DFT results

Sn3Ge2Si (P3m1) by PBEsol => electronic density of states near the Fermi level (within about 0.4 eV) 0.060 states/eV per atom
thorium scandium arsenide (ThScAs2) (P4/mmm, tetragonal) by rev-vdW-DF2 (remark: doubtful) => electronic density of states near the Fermi level (within about 0.4 eV) 0.491 states/eV per atom
InAlNSb (R3m) by LDA => electronic density of states near the Fermi level (within about 0.4 eV) 0.236 states/eV per atom
hexagonal titanium diboride, neutral missing B atom (v_B), 24-atom simulation cell by MS2 => electronic density of states near the Fermi level (within about 0.4 eV) 0.259 states/eV per atom
bcc indium, substitutional Ag (Ag_In), 1/32 substitution by PBE (remark: doubtful: the k-mesh, or the interpolation on it, may be too coarse) => electronic density of states near the Fermi level (within about 0.4 eV) 0.505 states/eV per atom
L12 TiRh3 by PBE => electronic density of states near the Fermi level (within about 0.4 eV) 0.844 states/eV per atom
magnesium nickel hydride (MgNiH2) (P4/mmm, tetragonal), Zn incorporated on the Ni sublattice (Zn_Ni), doped with 25% zinc, biaxially strained by +1% in the ordered crystal's own (001) plane by PBEsol => electronic density of states near the Fermi level (within about 0.4 eV) 0.178 states/eV per atom
TaWMo2Ge4Si4 (Imm2, orthorhombic) by WC => electronic density of states near the Fermi level (within about 0.4 eV) 0.298 states/eV per atom
magnesium silver antimonide (Mg14AgSb) (P-6m2, hexagonal), neutral missing Mg atom (v_Mg) (next to 2 Ag and 10 Mg), 32-atom simulation cell by MS2 => electronic density of states near the Fermi level (within about 0.4 eV) 0.385 states/eV per atom
InBPAs (P3m1), S substituting for As, 1 in 9 by PBEsol => electronic density of states near the Fermi level (within about 0.4 eV) 0.127 states/eV per atom
hafnium silicon telluride (P4/nmm, tetragonal), Zr incorporated on the Hf sublattice (Zr_Hf), 25% Zr substitution by r2SCAN+rVV10 => electronic density of states near the Fermi level (within about 0.4 eV) 0.212 states/eV per atom
Nb4SiGe2Sn3 (Imm2, orthorhombic) by SCAN => electronic density of states near the Fermi level (within about 0.4 eV) 0.578 states/eV per atom